When Si$_{3}$As$_{4}$ in P$\bar{4}$3m is calculated with WC, the computed minimum direct band gap is 0.545 eV.